compound & case & method & shortest bond from adsorbate Ru to surface Ru [Å] & shortest bond from adsorbate C to surface Ru [Å] & shortest bond from adsorbate O to surface Ru [Å] & C-C bond length within the adsorbate [Å] & Ru-C bond length within the adsorbate [Å] & Ru-O bond length within the adsorbate [Å] \\
\hline
RuO(tmm) adsorbed on Ru(0001) & tmm: trimethylenemethane & rev-vdW-DF2 & 2.36 & 2.18 & 1.99 & 1.47 & 2.10 & 1.84 \\